Calculated properties

Formula	Symmetry	System	Theory	Remark	Result
cubic RuSi	Pm3̄m, No. 221	cadmium diffusing by the vacancy mechanism, on Ru's site, paired with a vacancy of Ru	DFT (r2SCAN)	-	QTAIM charge of Cd in the ground-state configuration 0.24 e; μ(Cd) in the lowest-energy state 0 Bohr magnetons; relaxation volume in the lowest-energy state 3.4 Å3; minimum Cd-Si distance in the ground state 2.62 angstrom; minimum Cd-Ru distance in the ground state 2.85 angstrom
corundum (Al₂O₃)	-	Mg_Al-Mg_Al, charge +1, spin 3/2, about C1 symmetry, nucleus: O with 3 Al at 1.86 to 2.19 Å and 1 Mg at 1.97 Å, 2.95 Å from the atom with the most spin	hybrid DFT (HSE06)	the ground state is unsure	local p-channel spin population (PAW-sphere projection) 0.567 electrons
diamond cubic Si	Fd-3m	Zn on Si's site next to interstitial F, in its lowest form at each charge	DFT (r2SCAN)	the spin is unsure; one charge would lose its carrier to a band	(0/1+) charge transition level above the VBM -0.10 eV; pressure derivative of the (+1/0) level position above the valence-band maximum -5 meV/GPa; pressure derivative of the (+1/0) level depth below the conduction-band minimum -12 meV/GPa
hydrolysis of the Al–P bond in the AlP cluster model AlCl₂(H₂O)-PH₂ by H2O in aqueous solution	-	3 further explicit waters, in pure water, hydrolysis	DLPNO-CCSD(T)/CBS//B3LYP-D4 plus ωB97M-V/SMD solvation	this method missed its lab check; the metal has fewer neighbors than in many solids, so may react far more easily than its film; the metal may hold too few waters; ωB97M-V's barriers on metals are below measured ones	maximum Gibbs energy rise from the reactants or any minimum to a later transition state at 25 °C 39.6 kJ/mol; base-10 logarithm of the per-bond Eyring rate (s⁻¹) in neat water at 25 °C 5.9